DFT results

formula & space group & method & computed bandgap [eV] \\
\hline
ScAl2N3 & I-4m2 & RS-DDH & 3.87 \\
Zr2Ge & P4/nmm, no. 129 & HSE12s & 0.00 \\